DFT results

Formula & System & Functional & Remark & E$_{b}$ of one added P atom [eV] \\
\hline
rock-salt indium(III) phosphide & native P interstitial (P$_{\mathrm{i}}$) & DFT-r2SCAN & sensitive to the k-mesh & -0.27 \\